Computed values

* ordered In$_{0.5}$Al$_{0.5}$N, thin (11$\bar{2}$0)-oriented layer, thickness ≈ 8 Å, indices referred to the ordered cell, Ga substituted for the outermost In: DFT (PBE) ionization energy 5.5 eV
* BN (P-6m2), sheet, 3 layers: DFT (PBE) ionization energy 5.7 eV
* orthorhombic GeSi$_5$ (Imm2, #44), (100) surface, 3.9 Å layer with hydrogen surface passivation: HSE06@PBE ionization energy 5.5 eV
* SiO2, (110) film, about 12 Å thick: DFT (r2SCAN) ionization energy 8.4 eV
* monoclinic lutetium pyrosilicate (C2/m, #12), (110) surface, 10.6 Å thick layer: DFT (PBE) ionization energy 6.6 eV
* orthorhombic ordered Cd$_{0.5}$Hg$_{0.5}$S (Pca2$_1$, #29), (100) surface, 7.2 Å thick layer: DFT-LDA ionization energy 6.1 eV
* monoclinic molybdenum sulfide selenide (Pm, #6), 2D slab, 2 monolayers: PBE+D3(BJ) (remark: doubtful) ionization energy 5.1 eV
* rhombohedral In$_2$CS (R3m, #160), (11$\bar{2}$0) surface, 5.7 Å thick layer: DFT-LDA ionization energy 5.0 eV
* monoclinic B$_4$N$_3$P (Cm, #8), (010) surface, 6.8 Å thick layer: DFT (PBE) ionization energy 5.7 eV
* orthorhombic CsCNO (Pnma, #62), (010) surface, 9.6 Å thick layer: HSE06@PBE ionization energy 6.5 eV
* Al$_3$Se$_2$S, 2D slab: DFT (r2SCAN) ionization energy 6.1 eV
* monoclinic In$_2$GaAlP$_4$ (Cm, #8), (010) surface, 8.0 Å thick layer: DFT (r2SCAN) ionization energy 5.6 eV
* PbSiCTe, 2D slab: DFT (PBE) (remark: doubtful) ionization energy 4.2 eV
* Na2CdSnTe4 (I-42m), (100) surface, 12.3 Å film: DFT (PBEsol) ionization energy 5.5 eV
* rhombohedral Ga$_2$Al$_2$SbAs$_3$ (R3m, #160), (11$\bar{2}$0) surface, 6.2 Å thick layer: DFT (r2SCAN) ionization energy 5.3 eV
* trigonal magnesium alanate (P$\bar{3}$m1, #164), 2D slab, 2 monolayers: PBEsol+D3(BJ) ionization energy 7.6 eV
* tetragonal Ag$_4$WO$_4$ (I4/mmm, #139), (001) surface, 9.7 Å thick layer: DFT (r2SCAN) ionization energy 5.4 eV
* monoclinic ordered HgS$_{0.5}$Se$_{0.5}$ (Cm, #8), (010) surface, 10.6 Å thick layer: DFT (PBEsol) ionization energy 5.5 eV
* monoclinic TaVO$_5$ (P2$_1$/m, #11), (010) surface, 5.6 Å thick layer: hybrid DFT (HSE06) ionization energy 8.0 eV
* cubic silver oxide (Pn$\bar{3}$m, #224), (111) surface, 10.9 Å thick layer: hybrid DFT (HSE06) ionization energy 5.7 eV
* In4GaBi5 (I-4m2), (100) surface, 7.2 Å film: DFT (r2SCAN) ionization energy 4.3 eV
* rhombohedral HfZr$_2$Se$_6$ (R$\bar{3}$, #148), 2D slab, 3 monolayers: r²SCAN+D3(BJ) ionization energy 5.9 eV
* hexagonal InGaAlAs$_3$ (P6$_3$mc, #186), (10$\bar{1}$0) surface, 10.6 Å thick layer: HSE06@PBE ionization energy 5.2 eV
* monoclinic PbMnCl$_2$I$_2$ (P2/m, #10), 2D slab, 2 monolayers: hybrid DFT (HSE06) ionization energy 6.7 eV